| crystal | symmetry | system | theory | remark | electron effective mass [m_0] |
|---|---|---|---|---|---|
| AlP (aluminum phosphide) | Pa-3 | - | DFT (PBEsol) | - | 0.21 |
| YGa$_4$N$_5$ (yttrium gallium nitride) | C2/m | - | r2SCAN meta-GGA | - | 0.17 |
| LuAgH2F2 | R3m | - | DFT-LDA | doubtful | 0.49 |
| W2MoS4Se2 | - | sheet | DFT (PBEsol) | - | 0.46 |
| In$_4$AlP$_5$ (indium aluminum phosphide) | Imm2 | (100) biaxial strain, ε = -0.8% | DFT (PBE) | - | 0.08 |
| HfSSe | C2/m | +0.75% shear strain between [010] and [001] | PBE+D3(BJ) | doubtful | 0.42 |
| SI$_2$ | P4$_2$/mnm | - | r2SCAN+D3(BJ) | doubtful | 0.45 |
| Ca$_2$TiPbO$_6$ (calcium titanium lead oxide) | Amm2 | - | r2SCAN meta-GGA | doubtful | 0.66 |
| CdZn$_6$Se$_3$Te$_4$ | R3m | - | r2SCAN meta-GGA | - | 0.12 |
| Ge$_2$TiSnO$_6$ | R3m | - | DFT (PBE) | - | 1.35 |
| vacancy-ordered double perovskite cesium hexachloroplatinate | Fm-3m | +1.5% biaxial (001) strain at constant perpendicular cell length | DFT (PBEsol) | - | 0.87 |
| Mg$_2$ZrHfO$_6$ (magnesium zirconium hafnium oxide) | P4/mmm | - | DFT (PBE) | - | 0.24 |